Calculated properties

According to r2SCAN+rVV10, W3MoSe8 in P-6m2 has a volume of 20.7 Å³ per atom.
At the r2SCAN level, Al5NPAs3 in #8 shows a volume of 19.3 Å³ per atom.
At the Stillinger-Weber (force field) level, HgZn2Se3 in #44 shows a shear modulus (Hill average) of 24.00 GPa, a Young's modulus (Hill average) of 63.50 GPa, a Poisson's ratio (Hill average) of 0.323, a longitudinal speed of sound in a polycrystal of 3.776 km/s, a transverse speed of sound in a polycrystal of 1.932 km/s and an elastic Debye temperature of 222.0 K.
At the TASK level, CaSbO2Cl in #11 shows a mean electron mass of 0.91 electron masses.
At the r2SCAN level, TiVGe in #129 shows a resistivity times mean free path, ρλ (along c) of 20.39 10⁻¹⁶ Ω m².
At the HSE06 level, Sr3STe2 in P-3m1 shows a calculated smallest direct gap of 3.169 eV.
According to r2SCAN, CsLiI2 in P4/nmm (-3% uniaxial strain along [001]) has a lowest optical phonon at the zone centre (negative if imaginary) of 22.08 cm⁻¹, a mean electronic relative permittivity of 3.082, a long-wavelength refractive index (mean over directions) of 1.756 and a birefringence (extraordinary less ordinary index) of -0.026.
At the SG4 level, AuCd-type NbPt shows a density of states within about 0.2 eV of the Fermi level of 0.831 states/eV per atom and a mean Fermi velocity of 4.122 10⁵ m/s.
At the RS-DDH level, BaSrTe2 in R-3m (-1.5% uniaxial strain along [11-20]) shows a calculated band gap of 2.65 eV.
At the PBEsol level, In4Cu4BiSb3 in #215 shows a volume of 22.0 Å³ per atom.
According to vdW-DF2, CsNbO3 in R3m (remark: doubtful: the cell is unstable against strain in DFT) has an elastic constant C11 of 119.2 GPa, an elastic constant C12 of 33.74 GPa, an elastic constant C13 of 5.16 GPa, an elastic constant C33 of 121.8 GPa and an elastic constant C44 of 5.04 GPa.
At the HSE06 level, ErSF in #129 (remark: not the ground state) shows a density of states within about 0.2 eV of the Fermi level of 1.065 states/eV per atom, a spin polarisation near the Fermi level of -97.15 % and a largest spin moment on one atom of 2.858 μB.
At the rVV10 level, SeOF2 in P1 shows a lattice constant b of 4.417 Å, a lattice constant c of 4.852 Å, a density of 3.292 g/cm³ and a mean distance to the nearest neighbour of 1.721 Å.
According to HISS, PtBiTe in #31 (same cell size and shape as PtSbTe) has a density of states within about 0.2 eV of the Fermi level of 0.397 states/eV per atom.
According to HSE06, Ti3NbAl2 in #164 has an energy of formation of -0.37 eV per atom.
At the PBEsol level, Mg4Au4GaHg3 in #215 (remark: without LO-TO splitting) shows a top optical phonon of 233 cm⁻¹.